Task: estimate the transition-state theory on RPBE with PBEsol's prefactor result for an isolated Rh adatom at an Bi-alloyed A-type step edge on Rh(111) (Bi in alternate edge sites) (remark: the same calculation in r2SCAN+rVV10 missed its lab check on barriers; the adatom is metastable, as it's lower once it enters or rearranges the surface; the added element's arrangement is assumed).
Answer: terrace hopping rate per path at 25 °C 1.8e+10 s⁻¹ and terrace hopping rate per path at 100 °C 4.5e+10 s⁻¹

Task: estimate the transition-state theory on PBEsol with r2SCAN+rVV10's prefactor result for a single Ir adatom at a B-type step on Ir(111) with W in every other edge site (remark: the same calculation in r2SCAN+rVV10 missed its lab check on barriers; the added element's arrangement is assumed).
Answer: terrace hopping rate per path at 25 °C 1000 s⁻¹, terrace hopping rate per path at 100 °C 80000 s⁻¹, terrace hopping rate per path at 250 °C 1.2e+07 s⁻¹ and terrace hopping rate per path at 400 °C 1.8e+08 s⁻¹

Q: What does transition-state theory on r2SCAN+rVV10 give for a single Cu adatom at a B-type step on Cu(111) with Zn in every other edge site (remark: this method missed its lab check on barriers; the added element's arrangement is assumed; only a scale, as the barrier is under 3 kT)?
A: The terrace hopping rate per path at 25 °C is 2.6e+11 s⁻¹, the terrace hopping rate per path at 100 °C is 4e+11 s⁻¹, the terrace hopping rate per path at 250 °C is 6.3e+11 s⁻¹ and the terrace hopping rate per path at 400 °C is 8.1e+11 s⁻¹.

Task: estimate the transition-state theory on RPBE with r2SCAN+rVV10's prefactor result for Ta adatom at a close-packed Mo(110) step (remark: the same calculation in r2SCAN+rVV10 missed its lab check on barriers).
Answer: terrace hopping rate per path at 25 °C 1700 s⁻¹, terrace hopping rate per path at 100 °C 100000 s⁻¹, terrace hopping rate per path at 250 °C 1.1e+07 s⁻¹ and terrace hopping rate per path at 400 °C 1.5e+08 s⁻¹

Q: What does transition-state theory on r2SCAN+rVV10 with PBEsol's prefactor give for a single ruthenium adatom at a B step with a triangular microfacet on Ru(0001), with Mg in every third edge site (remark: this method missed its lab check on barriers; the adatom is metastable, as it's lower once it enters or rearranges the surface; the program warned about an electronic state; functionals disagree on its spin; the slab's magnetism may be an artefact; the added element's arrangement is assumed)?
A: The terrace hopping rate per path at 25 °C is 340 s⁻¹, the terrace hopping rate per path at 100 °C is 35000 s⁻¹, the terrace hopping rate per path at 250 °C is 6.7e+06 s⁻¹ and the terrace hopping rate per path at 400 °C is 1.3e+08 s⁻¹.

Task: estimate the transition-state theory on r2SCAN+rVV10 with RPBE's prefactor result for a single Cu adatom at an A step (with a square microfacet) of fcc Co(111) (remark: this method missed its lab check on barriers; only a scale, as the barrier is under 3 kT).
Answer: terrace hopping rate per path at 25 °C 1.2e+11 s⁻¹, terrace hopping rate per path at 100 °C 2.1e+11 s⁻¹, terrace hopping rate per path at 250 °C 3.8e+11 s⁻¹ and terrace hopping rate per path at 400 °C 5.2e+11 s⁻¹